Simulation summary

rev-vdW-DF2 predicts that the CFC(O)O/Cu(111) adsorption system has a closest O(ads)–Cu(surf) contact of 1.99 Å, a closest C(ads)–Cu(surf) contact of 1.99 Å, a longest O–C bond in the adsorbed species of 1.36 Å, a C–C bond length in the adsorbate of 1.51 Å and a r(C–F) within the adsorbate of 1.37 Å.